Calculated properties

We ran PBEsol + Landauer transport on substitutional Mn on Al sites at the Σ5 (210)[001] STGB in L1₂ Al3Sc (2.68 solute atoms per nm²) (remark: the same calculation in r2SCAN missed its lab check on pure metals' clean boundaries; what a magnetic solute adds depends strongly on the functional; may not be converged) and found that its specific resistance of one spin channel alone (spin up) is 5.12 fΩ m² and its specific resistance of one spin channel alone (spin down) is 4.04 fΩ m².

When Si-doped monoclinic ZrO2 (P21/c) with 12.5% of cation sites substituted (stress-free, one quasi-random Zr28Si4O64 cell) is calculated with LDA (remark: not checked against measurements; a more distorted form of the stress-free monoclinic phase is lower), the mean optical permittivity is 5.12.

We ran PBEsol on r2SCAN geometries on Zn diffusion by exchange with a vacancy in titanium monocarbide [Fm-3m] (on C's site, paired with a vacancy of C, rich limits set by the pure elements or spontaneous vacancies, ignoring other compounds) (remark: the same calculation in r2SCAN missed its lab check; diffusion in real samples may be far faster) and found that its activation energy of diffusion with equilibrium vacancies (Ti-rich) is 2.71 eV and its activation energy of diffusion with equilibrium vacancies (C-rich) is 3.38 eV.

We ran PBEsol on wurtzite AlN doped with 16.7% La on the cation sites ((0001) film at -2% biaxial strain, one quasi-random Al40La8N48 cell, uniform polarization reversal through the layered hexagonal structure) (remark: not checked against measurements) and found that its switching barrier is 460.5 meV per formula unit, its energy of the reversed state relative to the start, with the dopants left in place is 10.3 meV per formula unit and its spontaneous polarization (half the charge switched along c) is 130.6 μC/cm².

We ran detailed balance with unit sticking on r2SCAN+rVV10//rev-vdW-DF2 on cyclo[CH(CH3)CH2CH2CH2CH2CH2] adsorbed on Mo(110) (remark: the same calculation in rev-vdW-DF2 missed its lab check on binding energies) and found that its log10 of the desorption rate constant in s⁻¹ (200 °C) is 6.9, its log10 of the desorption rate constant in s⁻¹ (300 °C) is 8.5 and its log10 of the desorption rate constant in s⁻¹ (400 °C) is 9.6.

When a Hf-on-Al substitution next to an O-on-N substitution (Hf_Al–O_N) in 2H-aluminium nitride (in its lowest form at each charge) is calculated with HSE06 (remark: not checked against measurements), the change in formation energy at a hydrostatic volume change of -1.5% (charge 0) is 241 meV, the change in formation energy at a hydrostatic volume change of +1.5% (charge 0) is -236 meV, the change in formation energy at -2% biaxial strain in the (001) plane (charge 0) is 408 meV, the change in formation energy at +2% biaxial strain in the (001) plane (charge 0) is -431 meV, the change in formation energy at -1% strain under uniaxial stress along [100] in the most favourable orientation (charge 0) is 71 meV and the change in formation energy at +1% strain under uniaxial stress along [100] in the most favourable orientation (charge 0) is -80 meV.

When the aqueous conversion of [Ga(C6H4O2)2(H2O)]⁻ (trigonal bipyramidal, singlet, ligand bound by 4 phenolic O) to [Ga(C6H4O2)2(H2O)2]⁻ (octahedral, singlet, ligand bound by 4 phenolic O) (balanced by liquid water; ligand, in any protonation state: catecholate) is calculated with LC-ωPBE-D3(BJ)/SMD//B3LYP-D4 with no outer waters (remark: not checked against measurements), the standard Gibbs energy change at 25 °C is 11.2 kJ/mol.

We ran scalar-relativistic ωB97M-V on the Na–Ge pair (neutral atoms, isolated) (lowest electronic state found, relative to the separate atoms) (remark: not checked against measurements) and found that its interaction energy (0.45 Å apart) is 959.5 eV, its interaction energy (0.5 Å apart) is 707.5 eV, its interaction energy (0.6 Å apart) is 414.6 eV, its interaction energy (0.7 Å apart) is 252.4 eV, its interaction energy (0.8 Å apart) is 150.9 eV and its interaction energy (0.9 Å apart) is 91.18 eV.

When Ge–H bond cleavage by F⁻ in the germanium cluster model GeH(GeH3)2–H in aqueous solution (no further explicit waters, etchant at 1 mol/L, direct path with no adduct) is calculated with r2SCAN-D4/SMD//B3LYP-D4 (remark: this method missed its lab check; no saddle was found, so a constrained structure stands in for it; in ωB97M-V/SMD it lies below a neighboring minimum, so is no barrier from that side; with so few waters the separated reactants lie too high, so the etchant seems too reactive), the Gibbs energy of the transition state relative to the separated reactants (Ge-F forms and Ge-H breaks, 25 °C) is 107.8 kJ/mol.

We ran PBEsol on ZrSi2-type LuGe2 (remark: not checked against measurements) and found that its ballistic conductance per area (across the (111) plane) is 0.624 ×10¹⁵ S/m² and its ballistic conductance per area (mean over all planes) is 0.585 ×10¹⁵ S/m².

When the reaction Ru(dmbd)(CO)3 → Ru(dmbd)(CO)2* + CO (Ru(dmbd)(CO)3 = tricarbonyl(2,3-dimethylbutadiene)ruthenium) on β-Si3N4(0001) surface terminated with 6.0 OH nm⁻² and 6.0 NH nm⁻² (1.50 nm² cell) is calculated with optB88-vdW//r2SCAN+rVV10 (remark: r2SCAN+rVV10 missed its lab check on barriers; the slab has a lower form), the activation barrier (from the adsorbed state) is 1.48 eV and the transition-state energy (relative to the separated reactants) is 0.69 eV.

We ran ωB97M-V//r2SCAN+rVV10 on adsorbed NF3 on alpha-cristobalite SiO2(101), 4.9 single SiOH/nm² (coverage 0.61 per nm², intact) (remark: the same calculation in r2SCAN+rVV10 missed its lab check) and found that its adsorption energy (negative if bound) is -0.24 eV.